NaNiSO4F in C2/c, neutral Na vacancy, 32-atom cell by HSE (remark: not the ground state) -> computed widest DOS gap near the Fermi level E$_F$ 3.885 eV, computed ε(lowest unoccupied) − ε(highest occupied) 0.346 eV, net spin magnetization integrated over the cell 7 μB, largest single-site spin moment (m$_{max}$) 1.744 μB
CsHgNaS$_2$ in No. 67, substitutional lithium impurity at the mercury site, 1 in 6 by HSE -> computed widest DOS gap near the Fermi level E$_F$ 2.903 eV, computed ε(lowest unoccupied) − ε(highest occupied) 0.000 eV, net spin magnetization integrated over the cell 1 μB, largest single-site spin moment (m$_{max}$) 0.249 μB
epsilon-In$_2$S$_3$ by HSEsol -> computed widest DOS gap near the Fermi level E$_F$ 1.290 eV, computed ε(lowest unoccupied) − ε(highest occupied) 1.290 eV [measured: In2S3 (β, I41/amd): band gap = 2.0 eV]
ordered InP$_{0.5}$As$_{0.5}$ in No. 24 by r²SCAN0 -> computed widest DOS gap near the Fermi level E$_F$ 1.787 eV, computed ε(lowest unoccupied) − ε(highest occupied) 1.787 eV